At the DFT-r2SCAN level, tetragonal Li10Co2O7 (space group I-4m2, No. 119) shows a density of 3.00 g/cm³, an energy above competing phases of 63 meV/atom and a cohesive energy of 4.16 eV/atom.
According to r²SCAN+U, tetragonal K2CuNiF6 (space group I4/mmm, No. 139) has a density of 3.99 g/cm³ and an energy above competing phases of 10 meV/atom.
According to rev-vdW-DF2, cubic In2ZrBr6 (space group Fm-3m, No. 225) has a density of 4.64 g/cm³ and an energy above competing phases of 20 meV/atom.
According to DFT-r2SCAN, cubic LiNiAlGe (space group F-43m, No. 216) has a density of 5.47 g/cm³, an energy above competing phases of 174 meV/atom, a cohesive energy of 3.74 eV/atom and a states at Fermi level of 0.21 per eV per atom.
At the r²SCAN+D3 level, calomel (mercury(I) chloride) shows a density of 7.20 g/cm³ and an energy above competing phases of -88 meV/atom. Measurements on it find a density of 7.15 g/cm³ (tetragonal, 293 K).
According to r²SCAN+rVV10, orthorhombic TiSnS3 (space group Pnma, No. 62) has a density of 4.06 g/cm³, an energy above competing phases of -1 meV/atom and a cohesive energy of 4.64 eV/atom.
According to r²SCAN+rVV10, HgPt2I6 (space group P-1) has a density of 7.16 g/cm³, an energy above competing phases of 34 meV/atom and a cohesive energy of 2.60 eV/atom.
According to DFT-r2SCAN, rhombohedral La6Ge2As7 (space group R-3, No. 148) (no spin) has a density of 6.07 g/cm³, a cohesive energy of 4.80 eV/atom and a states at Fermi level of 0.41 per eV per atom.